Compound	Symmetry	Case	Functional	Remark	Vanadium-51 quadrupolar coupling CQ [MHz]
4H-SiC	-	Si vacancy paired with vanadium on the Si site, 4H polytype, charge -1, spin 1, on the hexagonal site of Si and the quasi-cubic site of Si, about Cs symmetry, nucleus: V with 4 C at 1.77 to 2.01 Å, part of the defect, 3.1 Å from the atom with the most spin	PBEsol on HSE06 geometries	not checked against measurements	6.91
InGaZnO4	P2/m	vanadium on the Ga site, Ga and Zn ordered in rows, charge 0, spin 1, about Cs symmetry, nucleus: V with 5 O at 1.89 to 2.14 Å, part of the defect and with the most spin	DD-PBE0 on HSE06 geometries	not checked against measurements	7.82